compound	space group	system	method	result
tetragonal LiFe2F6	P4_2nm	-	r2SCAN+U	maximum local moment m_max 4.08 Bohr magnetons; saturation magnetization 0.00 T; ferromagnetic stabilization energy relative to the lowest competing magnetic order -36 meV per magnetic atom
G-phase MnAl12	-	(310) slab	r²SCAN	WF 4.17 eV